DFT results

HfNi2Si2 in I4/mmm, no. 139
functional: revTPSS
density of states N(E) averaged over approximately E_F ± 0.2 eV: 0.519 states/eV per atom

Ga4P3As in R-3m, on the lattice of In4P3As
functional: HSE12s
density of states N(E) averaged over approximately E_F ± 0.2 eV: 0.428 states/eV per atom

Cu2MgY in P63/mmc, no. 194
functional: DFT (LDA)
density of states N(E) averaged over approximately E_F ± 0.2 eV: 0.749 states/eV per atom

LaNi2Sc in Amm2, no. 38
functional: GAM
density of states N(E) averaged over approximately E_F ± 0.2 eV: 0.827 states/eV per atom
⟨v_F⟩: 2.954 10⁵ m/s

VB3 in C2/m
functional: r2SCAN+rVV10
density of states N(E) averaged over approximately E_F ± 0.2 eV: 0.173 states/eV per atom

ordered AgIn0.5Ga0.5 in P4/mmm, no. 123
functional: rVV10
remark: doubtful: it relaxed to a cell whose proportions differ from the given one's by over 8%
density of states N(E) averaged over approximately E_F ± 0.2 eV: 0.386 states/eV per atom
⟨v_F⟩: 10.39 10⁵ m/s

CaInGe in P3m1, on the lattice of BaInGe
functional: DFT-PBEsol
density of states N(E) averaged over approximately E_F ± 0.2 eV: 0.487 states/eV per atom
⟨v_F⟩: 5.339 10⁵ m/s
direction-averaged ω_p: 3.683 eV
ab-plane unscreened plasma frequency: 3.409 eV
intraband plasma energy for polarisation parallel to the c axis: 4.176 eV
bulk resistivity × MFP, directional mean: 21.35 10⁻¹⁶ Ω m²

B3Ir2 in P63/mmc, no. 194
functional: hybrid DFT (HSE06)
density of states N(E) averaged over approximately E_F ± 0.2 eV: 0.179 states/eV per atom

CuNiSn in I4/mmm, no. 139, same cell size and shape as AgCuSn
functional: DFT (LDA)
density of states N(E) averaged over approximately E_F ± 0.2 eV: 0.674 states/eV per atom

NbOs3 in Pm-3m, no. 221
functional: N12
density of states N(E) averaged over approximately E_F ± 0.2 eV: 1.059 states/eV per atom
⟨v_F⟩: 4.881 10⁵ m/s

gamma-TiAl in P4/mmm, +3.6% shear strain between [001] and [110]
functional: hybrid DFT (HSE06)
density of states N(E) averaged over approximately E_F ± 0.2 eV: 0.555 states/eV per atom
⟨v_F⟩: 5.425 10⁵ m/s
strain-induced change in total energy: 8.352 meV atom⁻¹
shearing stress: 4.626 GPa

Cr2In in I4/mmm, no. 139
functional: hybrid DFT (HSE06)
density of states N(E) averaged over approximately E_F ± 0.2 eV: 0.461 states/eV per atom
⟨v_F⟩: 5.294 10⁵ m/s
polycrystalline shear modulus in the Voigt-Reuss-Hill approximation: 111.9 GPa
Young's modulus E in the Hill approximation: 277.6 GPa
elastic tensor component C11: 349.7 GPa
elastic tensor component C12: 100.8 GPa

CoIn2 in P4/mmm, no. 123
functional: DFT-PBEsol
density of states N(E) averaged over approximately E_F ± 0.2 eV: 0.672 states/eV per atom
⟨v_F⟩: 4.853 10⁵ m/s
polycrystalline shear modulus in the Voigt-Reuss-Hill approximation: 52.87 GPa
Young's modulus E in the Hill approximation: 135.5 GPa
elastic tensor component C11: 184.9 GPa
elastic tensor component C12: 41.91 GPa

Ir3Mg2Sb in P-3m1, no. 164
functional: vdW-DF-cx
remark: doubtful: the average over energy may be far from the value at the Fermi level itself, and can even change the other way
density of states N(E) averaged over approximately E_F ± 0.2 eV: 0.493 states/eV per atom

SSc3Se2 in Immm, no. 71, under uniaxial strain of -1% in the [001] direction
functional: DFT-PBEsol
density of states N(E) averaged over approximately E_F ± 0.2 eV: 0.518 states/eV per atom
strain-induced change in total energy: 0.597 meV atom⁻¹
uniaxial stress (tension positive): -0.947 GPa

Cu3Au-type Pt3Ti, at a pressure of 12 GPa
functional: r2SCAN+rVV10
density of states N(E) averaged over approximately E_F ± 0.2 eV: 0.349 states/eV per atom
⟨v_F⟩: 2.971 10⁵ m/s

P2YZr in R-3m, no. 166
functional: DFT (LDA)
density of states N(E) averaged over approximately E_F ± 0.2 eV: 0.379 states/eV per atom
⟨v_F⟩: 6.375 10⁵ m/s

Al2CuSeTe3 in P1, no. 1
functional: DFT-PBEsol
density of states N(E) averaged over approximately E_F ± 0.2 eV: 0.611 states/eV per atom

In2PdPtTi2Zn2 in P-4m2, no. 115
functional: r2SCAN+rVV10
density of states N(E) averaged over approximately E_F ± 0.2 eV: 0.451 states/eV per atom

MoSi2-type Au2Al in I4/mmm, +2% biaxial strain in the (110) plane
functional: DFT (LDA)
density of states N(E) averaged over approximately E_F ± 0.2 eV: 0.224 states/eV per atom
⟨v_F⟩: 11.84 10⁵ m/s
average in-plane stress (σ_xx + σ_yy)/2 (tensile > 0): 2.988 GPa

HfZnZr4 in P4/mmm, no. 123
functional: HISS+SOC
density of states N(E) averaged over approximately E_F ± 0.2 eV: 0.934 states/eV per atom

CuHfMnRh in F-43m, no. 216, same cell size and shape as HfMnIrRh
functional: DFT-PBEsol
density of states N(E) averaged over approximately E_F ± 0.2 eV: 0.775 states/eV per atom
⟨v_F⟩: 3.995 10⁵ m/s
spin polarization ratio near the Fermi energy: -10.09 %
maximum local spin moment: 3.756 μB

Ti3Sn in Cmcm
functional: DFT (LDA)
density of states N(E) averaged over approximately E_F ± 0.2 eV: 0.929 states/eV per atom

Lu2AuCuGe2 in P3m1, on the lattice of Y2AuCuGe2
functional: DFT (r2SCAN)
density of states N(E) averaged over approximately E_F ± 0.2 eV: 0.185 states/eV per atom
direction-averaged ω_p: 1.676 eV
ab-plane unscreened plasma frequency: 1.840 eV
bulk resistivity × MFP, directional mean: 76.21 10⁻¹⁶ Ω m²
(ρλ)_ab: 66.31 10⁻¹⁶ Ω m²